| Compound | Space group | Case | experimental value | Functional | Remark | Result |
|---|---|---|---|---|---|---|
| Co6GaGe | P4/mmm, #123 | - | - | r2SCAN | - | density 9.08 g/cm³; energy above competing phases 12 meV/atom; cohesive energy 4.42 eV/atom; states at Fermi level 0.39 per eV per atom |
| ZnPtF6(01-12) (R-3)/ScAl3N4(010) (Cm) [wurtzite (11-20)] stack | - | - | - | r2SCAN+rVV10 | - | work of separation 2.09 J/m²; shortest distance across 1.72 Å; interface dipole 3.01 eV |
| CuS2(100) (Pa-3)/SrHg(110) (Pm-3m) stack | - | - | - | r2SCAN+rVV10 | - | work of separation 1.76 J/m²; shortest distance across 2.88 Å; contact potential 2.39 eV |
| SmRh(111) (Pm-3m)/ThSe2(001) (Pnma) stack | - | - | - | r2SCAN+rVV10 | - | shortest distance across 2.53 Å; interface dipole -0.429 eV |
| Sr2B2O5(001) (P2_1/c)/Si(110) (Fd-3m) interface | - | - | - | r2SCAN+rVV10 with HSE06 band edges | - | valence offset (film less substrate) -4.93 eV; conduction offset (film less substrate) 0.119 eV |
| XeF4(10-2) (P2_1/c)/MoS2(0001) (P6_3/mmc) interface | - | - | - | r2SCAN+rVV10 with HSE06 band edges | - | valence offset (film less substrate) -4.02 eV; conduction offset (film less substrate) -0.818 eV |
| Cmcm ZrSi2(010) on P43212 SiO2(101), fit 3 | - | - | - | r2SCAN+rVV10 with HSE06 band edges | this method failed a lab check: a barrier's change between two metals on one substrate | electron barrier 2.82 eV; hole barrier 4.77 eV |
| GaAs0.5625P0.4375/In0.5625Ga0.4375P on GaAs(001) | - | - | - | HSE06 + SOC | - | electron barrier from the first layer into the second -0.140 eV; hole barrier from the first layer into the second 0.303 eV; theoretical first layer's gap 1.67 eV; theoretical second layer's gap 1.84 eV |
| Sr3P4(110) (Fdd2)/CuInS2(110) (I-42d) stack | - | - | - | r2SCAN+rVV10 | - | work of separation 1.02 J/m²; shortest distance across 2.32 Å; interface dipole -1.59 eV |
| Ta2Si(101) (I4/mcm)/BiOI(001) (P4/nmm) stack | - | - | - | r2SCAN+rVV10 | this method failed a lab check: work of separation | work of separation 0.743 J/m² |
| NbAs(001) (I4_1md)/BaTiO3(100) (P4mm) interface | - | - | - | r2SCAN+rVV10 with HSE06 band edges | this method failed a lab check: a barrier's change between two metals on one substrate | electron barrier 0.239 eV; hole barrier 3.05 eV |
| Pnma NiSi(111) on P42/mnm GeO2(100) | - | - | - | r2SCAN+rVV10 | this method failed a lab check: work of separation | work of separation 1.42 J/m² |
| Pnma CaZrO3(001) on Pnma YScO3(001) | - | - | - | r2SCAN+rVV10 with HSE06 band edges | - | valence offset (film less substrate) -0.522 eV; conduction offset (film less substrate) -1.19 eV |
| YVO4(110) (I4_1/amd)/AlN(10-10) (P6_3mc) stack | - | - | - | r2SCAN+rVV10 | - | work of separation 1.88 J/m²; shortest distance across 1.80 Å; interface dipole -0.414 eV |
| Pb(111) on GeO2(101) (rutile structure) | - | - | - | r2SCAN+rVV10 | - | spacing 2.24 Å |
| Fm-3m LaTe(100) on Pmc21 AlInN2(010) [wurtzite (10-10)] | - | - | - | r2SCAN+rVV10 with HSE06 band edges | this method failed a lab check: a barrier's change between two metals on one substrate | electron barrier 0.681 eV; hole barrier 1.83 eV |
| InAs/Ga0.875Al0.125Sb heterostructure, coherently strained to (001)-oriented InAs | - | - | - | HSE06 + SOC | - | electron barrier from the first layer into the second 0.989 eV; hole barrier from the first layer into the second -0.555 eV; theoretical first layer's gap 0.300 eV; theoretical second layer's gap 0.733 eV |
| Pd(111)/B-type pentoxide-type Ta2O5(110) interface | - | - | - | r2SCAN+rVV10 with HSE06 band edges | - | electron barrier 2.37 eV |
| CuInSe2(101) (I-42d)/MgF2(110) (P4_2/mnm) interface | - | - | - | r2SCAN+rVV10 with HSE06 band edges | - | valence offset (film less substrate) 6.16 eV; conduction offset (film less substrate) -2.73 eV |
| P63/mmc Mo2GaC(0001) on P-3m1 SrZn2P2(0001) | - | - | - | r2SCAN+rVV10 with HSE06 band edges | this method failed a lab check: a barrier's change between two metals on one substrate | electron barrier 0.391 eV; hole barrier 1.05 eV |
| In(101) (I4/mmm)/LaSn3(111) (Pm-3m) stack | - | - | - | r2SCAN+rVV10 | - | work of separation 1.10 J/m²; shortest distance across 3.24 Å; contact potential 0.230 eV |
| SrTi0.75Sn0.25O3/CaSnO3 heterostructure, coherently strained to (001)-oriented SrTiO3 | - | - | - | a dielectric-dependent hybrid + SOC | this method failed a lab check: barrier for electrons | electron barrier from the first layer into the second 0.598 eV |
| Hf on AlAs(001) | - | - | - | r2SCAN | - | interface energy -0.0503 J/m² |
| NbP(103) (I4_1md)/Lu2O3(110) (Ia-3) interface | - | - | - | r2SCAN+rVV10 with HSE06 band edges | this method failed a lab check: a barrier's change between two metals on one substrate | electron barrier 2.41 eV; hole barrier 3.30 eV |
| Bi2Te2S/SnSe2 bilayer | - | - | - | HSE06 with r2SCAN's spin-orbit shift | - | theoretical lower sheet's gap 1.45 eV |
| single-layer PdSe2/ZrN(100) interface | - | - | - | r2SCAN+rVV10 | the sheet didn't stay whole | unrelaxed work of separation 3.11 J/m²; spacing 2.70 Å; work function of the contact 2.17 eV; change of vacuum level on adding the sheet 2.74 eV |
| TiSi/GaAs(001) contact | - | - | - | r2SCAN | - | interface energy 0.953 J/m² |
| Ag(111) on ZrO2(111) (baddeleyite structure) | - | - | Ag on ZrO2: work of adhesion 0.43 J/m² (liquid metal) | r2SCAN+rVV10 | this method failed a lab check: a work of adhesion's change between two substrates | work of separation 0.680 J/m²; work of adhesion (at most twice the metal's surface energy) 0.679 J/m²; contact angle 117 degrees |
| Ti2C(111) (Fd-3m)/ZrO2(111) (Fm-3m) stack | - | - | - | r2SCAN+rVV10 | - | shortest distance across 2.05 Å; interface dipole 1.07 eV |
| PdCoO2(0001) (R-3m)/B4C(010) (Cm) interface | - | - | - | r2SCAN+rVV10 with HSE06 band edges | this method failed a lab check: a barrier's change between two metals on one substrate | electron barrier 2.37 eV; hole barrier 1.41 eV |
| MnAl3 (112) surface | I4/mmm, #139 | nonmagnetic calculation | - | r2SCAN | - | surface energy 0.89 J/m² |
| FeAl6(100) (Cmcm)/RuTe2(110) (Pa-3) stack | - | - | - | r2SCAN+rVV10 | - | shortest distance across 2.42 Å; interface dipole -0.801 eV |